GGA-PBE run on monoclinic ScGaTa2O8 (Cm) (remark: doubtful: the cell and its end members may not have kept one structure) finished: mixing enthalpy with respect to Cmc21 ScTaO4 and Cmc21 GaTaO4 = -13.23 meV per atom